First-principles data

Task: estimate the r2SCAN+rVV10 result for AgNiNb2Se6 in No. 160.
Answer: theoretical density 6.75 g cm⁻³, formation energy with respect to competing phases 44 meV atom⁻¹, cohesive energy (E_coh) 4.47 eV per atom and density of states at the Fermi energy 0.28 per eV per atom

Task: estimate the r2SCAN+rVV10 result for Zr2WTc in No. 225.
Answer: theoretical density 10.73 g cm⁻³, cohesive energy (E_coh) 6.75 eV per atom and density of states at the Fermi energy 1.24 per eV per atom

Q: What does r2SCAN+rVV10 give for cubic potassium antimonide in No. 225?
A: The theoretical density is 2.70 g cm⁻³, the formation energy with respect to competing phases is -65 meV atom⁻¹ and the cohesive energy (E_coh) is 1.94 eV per atom.
When K3Sb (Fm-3m) is measured, the density is 2.59 g/cm³ (cubic, X-ray density).

Q: What does DFT-r2SCAN give for La3S4 in I-43d?
A: The theoretical density is 5.39 g cm⁻³, the cohesive energy (E_coh) is 5.84 eV per atom and the density of states at the Fermi energy is 0.937 per eV per atom.
Experimentally, it has a density of 5.44 g/cm³ (x-ray) and a cohesive energy of 971.2 kcal/mol.